## Pm-3m KHgF3(110) on Fd-3m Si(110)
r²SCAN+rVV10 with HSE06 band edges results
ΔE_v (KHgF3 relative to Si): -1.86 eV
ΔE_c (KHgF3 relative to Si): -0.810 eV

## cubic CdS(110)/cubic RbF(100) stack
r²SCAN+rVV10 with HSE06 band edges results
ΔE_v (CdS relative to RbF): 2.77 eV
ΔE_c (CdS relative to RbF): -2.86 eV

## half-Heusler ThNiSn(110)/cubic GaAs(110) stack
r²SCAN+rVV10 with HSE06 band edges results
ΔE_v (ThNiSn relative to GaAs): 0.305 eV
ΔE_c (ThNiSn relative to GaAs): -0.769 eV

## Pnma CaSnO3(010) on I-42d ZnGeP2(100)
r²SCAN+rVV10 with HSE06 band edges results
ΔE_v (CaSnO3 relative to ZnGeP2): -2.42 eV
ΔE_c (CaSnO3 relative to ZnGeP2): -0.0791 eV

## wurtzite-stannite Cu2ZnSiS4(010)/trigonal Pr2O2S(0001) stack
r²SCAN+rVV10 with HSE06 band edges results
remark: 4f levels left out
ΔE_v (Cu2ZnSiS4 relative to Pr2O2S): 0.729 eV
ΔE_c (Cu2ZnSiS4 relative to Pr2O2S): -0.447 eV

## cubic CaTe(100)/hexagonal CdSe(10-10) stack
r²SCAN+rVV10 with HSE06 band edges results
ΔE_v (CaTe relative to CdSe): 0.423 eV
ΔE_c (CaTe relative to CdSe): 0.990 eV

## trigonal CaMg2Bi2(0001)/cubic InP(111)A stack, lattice match 3
r²SCAN+rVV10 with HSE06 band edges results
ΔE_v (CaMg2Bi2 relative to InP): 0.946 eV
ΔE_c (CaMg2Bi2 relative to InP): 0.134 eV

## Pm-3m SrTiO3(100) on I-42d ZnSnP2(100), fit 2
r²SCAN+rVV10 with HSE06 band edges results
ΔE_v (SrTiO3 relative to ZnSnP2): -1.94 eV
ΔE_c (SrTiO3 relative to ZnSnP2): -0.324 eV

## orthorhombic AlInN2(010) [wurtzite (10-10)]/hexagonal BaNiO3(10-10) stack
r²SCAN+rVV10 with HSE06 band edges results
ΔE_v (AlInN2 relative to BaNiO3): 1.44 eV
ΔE_c (AlInN2 relative to BaNiO3): 0.761 eV

## P212121 BeO2H2(001) on Fm-3m PbTe(100)
r²SCAN+rVV10 with HSE06 band edges results
ΔE_v (BeO2H2 relative to PbTe): -4.62 eV
ΔE_c (BeO2H2 relative to PbTe): 2.60 eV

## rhombohedral Sb2TeSe2(0001)/cubic HfO2(111) stack
r²SCAN+rVV10 with HSE06 band edges results
ΔE_v (Sb2TeSe2 relative to HfO2): 2.88 eV
ΔE_c (Sb2TeSe2 relative to HfO2): -2.05 eV

## cubic Ar(110)/cubic ScF3(110) stack, lattice match 2
r²SCAN+rVV10 with HSE06 band edges results
ΔE_v (Ar relative to ScF3): 2.08 eV
ΔE_c (Ar relative to ScF3): 3.70 eV

## hexagonal MoTe2(0001)/rhombohedral AlF3(0001) stack
r²SCAN+rVV10 with HSE06 band edges results
ΔE_v (MoTe2 relative to AlF3): 9.12 eV
ΔE_c (MoTe2 relative to AlF3): -0.418 eV

## cubic CsBr(110)/tetragonal CuGaS2(110) stack
r²SCAN+rVV10 with HSE06 band edges results
ΔE_v (CsBr relative to CuGaS2): -2.22 eV
ΔE_c (CsBr relative to CuGaS2): 1.16 eV

## cubic CaSe(100)/cubic PbSe(100) stack
r²SCAN+rVV10 with HSE06 band edges results
ΔE_v (CaSe relative to PbSe): -1.11 eV
ΔE_c (CaSe relative to PbSe): 1.42 eV

## cubic MgTe2(110)/PbFCl-type NdSF(001) stack
r²SCAN+rVV10 with HSE06 band edges results
remark: 4f levels left out
ΔE_v (MgTe2 relative to NdSF): 1.73 eV
ΔE_c (MgTe2 relative to NdSF): 1.42 eV